DFT results

the reaction AlH(CH3)2Br* → AlH(CH3)2* + Br* on Al-terminated γ-TiAl(110) | optB88-vdW//rev-vdW-DF2 (remark: the same calculation in rev-vdW-DF2 missed its lab check; a bond is so stretched that an adsorbate may be little more than its pieces; the barrier may be far too high, as the path may not begin at the reactant's lowest pose; an earlier saddle may be higher) | activation energy from the adsorbed reactant: 0.37 eV
*TiNF2 → *TiNF + *F on the N/Ti-terminated TiN(100) facet | optB88-vdW//rev-vdW-DF2 (remark: the same calculation in rev-vdW-DF2 missed its lab check) | activation energy from the adsorbed reactant: 2.02 eV
the reaction CO* → C* + O* on Ni/Si-terminated NiSi(111) precovered with 13.0 Si per nm², 1.16 nm² cell | RPBE//rev-vdW-DF2 (remark: the surface itself rearranges; the reactant is unbound in this method, so this means little) | activation energy from the adsorbed reactant: 0.93 eV
surface step SiH3SiH2SiH2(ads) → SiH3SiH2(ads) + SiH2(ads) on CsCl-structured RuSi(110) with mixed Ru/Si termination | optB88-vdW//rev-vdW-DF2 (remark: the same calculation in rev-vdW-DF2 missed its lab check; an adsorbate has partly split; the barrier may be too low, as DFT didn't follow the whole path) | activation energy from the adsorbed reactant: 0.76 eV
dissociation of adsorbed HI into H and I adatoms on Si-terminated IrSi(011) (lattice constants b < a < c) | r2SCAN+rVV10//rev-vdW-DF2 (remark: the same calculation in rev-vdW-DF2 missed its lab check; the saddle is mainly another motion than the bond's breaking) | activation energy from the adsorbed reactant: 0.09 eV | ETS relative to the gas-phase reactant: -0.38 eV
the reaction CHC* → CH* + C* on Mo(321) | optB88-vdW//rev-vdW-DF2 (remark: the same calculation in rev-vdW-DF2 missed its lab check) | activation energy from the adsorbed reactant: 1.34 eV
the reaction CH2NH2* → CH2NH* + H* on Sc/Si-terminated ScSi(010) (axes c < a < b) | optB88-vdW//rev-vdW-DF2 (remark: the same calculation in rev-vdW-DF2 missed its lab check) | activation energy from the adsorbed reactant: 1.06 eV
the reaction HCHO* → CH2* + O* on W(110) | r2SCAN+rVV10//rev-vdW-DF2 (remark: the same calculation in rev-vdW-DF2 missed its lab check) | activation energy from the adsorbed reactant: 0.35 eV | ETS relative to the gas-phase reactant: -2.50 eV
reaction SiCH3* → CH3* + Si* on Si-terminated PtSi(011) (axes b < a < c) | rev-vdW-DF2 (remark: this method missed its lab check) | activation energy from the adsorbed reactant: 1.45 eV
bond scission of adsorbed Al(C2H5)Cl that gives AlCl* and C2H5* on the Al-terminated (110) surface of Al3Ti | RPBE//rev-vdW-DF2 | activation energy from the adsorbed reactant: 0.44 eV
decomposition of adsorbed CCHCHCC to adsorbed CHCC and adsorbed CHC on Al/Ni-terminated NiAl(110) | RPBE//rev-vdW-DF2 | activation energy from the adsorbed reactant: 1.76 eV
reaction Ru(tmm)(CO)3* → Ru(tmm)(CO)2* + CO* on Ru(0001) precovered with 1.9 tmm per nm², 1.59 nm² cell, tmm: trimethylenemethane | rev-vdW-DF2 (remark: this method missed its lab check on clean surfaces' barriers) | activation energy from the adsorbed reactant: 0.11 eV | ETS relative to the gas-phase reactant: -3.09 eV
the reaction AlH2(CH3)* → AlH(CH3)* + H* on Al-terminated Al3Ta(110) | rev-vdW-DF2 (remark: this method missed its lab check; the top lies below the separated reactants or products) | activation energy from the adsorbed reactant: 0.66 eV | ETS relative to the gas-phase reactant: -1.52 eV
surface reaction CHCCH_ads → CHC_ads + CH_ads over Rh(211) | RPBE//rev-vdW-DF2 (remark: DFT didn't follow the whole path) | activation energy from the adsorbed reactant: 0.73 eV
reaction TaNBr* → TaN* + Br* on N-terminated ε-TaN(10-11) | RPBE//rev-vdW-DF2 | activation energy from the adsorbed reactant: 0.47 eV
reaction SiClI3* → SiI3* + Cl* on Si-terminated ZrSi2(021) (axes c < a < b) | r2SCAN+rVV10//rev-vdW-DF2 (remark: the same calculation in rev-vdW-DF2 missed its lab check; the path may rise further; only an estimate, as no saddle converged; the top lies below the separated reactants or products) | activation energy from the adsorbed reactant: -0.11 eV | ETS relative to the gas-phase reactant: -0.78 eV
reaction iPr-dad* → CH3CH(CH3)NCHCHNC(CH3)CH3* + H* on Al/Co-terminated CoAl(110), iPr-dad: 1,4-diisopropyl-1,4-diazabutadiene | rev-vdW-DF2 (remark: this method missed its lab check) | activation energy from the adsorbed reactant: 0.62 eV | ETS relative to the gas-phase reactant: -2.60 eV
CH3CH_ads → CH2CH_ads + H_ads on aluminum-terminated theta-phase CuAl2(001) | rev-vdW-DF2 (remark: this method missed its lab check) | activation energy from the adsorbed reactant: 1.40 eV
N2(a) → 2 N(a), RhAl(110), Al/Rh termination | rev-vdW-DF2 (remark: this method missed its lab check; a much lower path may exist) | activation energy from the adsorbed reactant: 3.14 eV | ETS relative to the gas-phase reactant: 2.59 eV
the reaction HF* → F* + H* on Si-terminated Mo3Si(110) | optB88-vdW//rev-vdW-DF2 (remark: the same calculation in rev-vdW-DF2 missed its lab check) | activation energy from the adsorbed reactant: 0.35 eV | ETS relative to the gas-phase reactant: 0.10 eV
scission of CH2N* into HCN* and H* on Si-terminated MnP-type RhSi(011) (cell axes ordered b < a < c) | rev-vdW-DF2 (remark: this method missed its lab check) | activation energy from the adsorbed reactant: 0.89 eV
Br atom transfer from adsorbed SiBr2I2 to the Si-terminated NbSi2(10-12) surface, leaving SiBrI2* | optB88-vdW//rev-vdW-DF2 (remark: the same calculation in rev-vdW-DF2 missed its lab check; further bonds break past the saddle) | activation energy from the adsorbed reactant: 0.07 eV | ETS relative to the gas-phase reactant: -0.76 eV
the reaction CoO(tmeda)* → Co(tmeda)* + O* on Co(0001), tmeda: tetramethylethylenediamine | optB88-vdW//rev-vdW-DF2 (remark: the same calculation in rev-vdW-DF2 missed its lab check) | activation energy from the adsorbed reactant: 0.08 eV
dissociation of adsorbed SiHN(CH3)2 to adsorbed N(CH3)2 and SiH on Si-terminated TiSi(210) (lattice constants b < c < a) | optB88-vdW//rev-vdW-DF2 (remark: the same calculation in rev-vdW-DF2 missed its lab check) | activation energy from the adsorbed reactant: 0.98 eV